{"compound": "Cu3CoF8", "space_group": "P1", "method": "r²SCAN+U", "highest spin moment in any atom-centred sphere [μ_B]": 2.59}
{"compound": "Ca3CrTa3N8", "space_group": "R-3m", "method": "DFT-r2SCAN", "highest spin moment in any atom-centred sphere [μ_B]": 2.37}
{"compound": "RbCu2(SO4)2(OH)·H2O", "space_group": "Cm", "method": "r²SCAN+U", "highest spin moment in any atom-centred sphere [μ_B]": 0.75, "average spin splitting in the highest 1 eV of occupied states [eV]": 0.040, "avg. spin splitting (CBM to CBM + 1 eV) [eV]": 0.008, "energy change from the most favourable altermagnetic order to the most favourable competing order [meV per magnetic atom]": 0.0}
{"compound": "Tl3Mn2UTe6", "space_group": "C2/m", "method": "r²SCAN+rVV10", "highest spin moment in any atom-centred sphere [μ_B]": 4.42}